Compound  Space group  Functional  Remark  Surface energy σ [J/m²]
TlLa$_{16}$Ir$_{15}$O$_{48}$(10$\bar{1}$) surface  #2  r²SCAN  may be polar  1.4
Ru$_{2}$NbSn(114) surface  #139  r²SCAN  -  2.0